Computed values

Formula; System; Functional; Remark; Diffusivity activation energy (E_a) [eV]
one nitrogen atom introduced into the amorphous Ru70Ta30 structure; in one cell, at the highest saddle of the easiest endless path, with nearby atoms Ru 1.97, Ru 2.00, Ru 2.01, Ru 2.09, Ta 2.13, Ta 2.59 Å away, without zero-point energy; RPBE on rescaled r2SCAN geometries; "not checked against measurements; the glass itself settled at a site, which makes this unsure; a most stable site has a host atom moved to another place, and a lower one may have been missed; for H in metallic glasses such barriers are mostly above the measured ones; a learned potential made the glass"; 1.45
one fluorine atom introduced into the amorphous Ti35Si22N43 structure; in one cell, at the highest saddle of the easiest endless path, with nearby atoms Ti 1.99, Ti 2.00, Si 2.40 Å away, without zero-point energy; RPBE on rescaled r2SCAN geometries; "not checked against measurements; a site's energy may be too low, if the glass itself settled; a most stable site has a host atom moved to another place, and a lower one may have been missed; for H in metallic glasses such barriers are mostly above the measured ones; a learned potential made the glass"; 2.75
one argon atom introduced into the amorphous Ta2N structure; mean over cells, without zero-point energy; DFT-r2SCAN; "not checked against measurements; the glass itself settled at a site, which makes this unsure; the chain of hops may not join up in DFT; a most stable site has a host atom moved to another place, and a lower one may have been missed; leaves out a cell with no converged saddle; for H in metallic glasses such barriers are mostly above the measured ones; a learned potential made the glass"; 5.41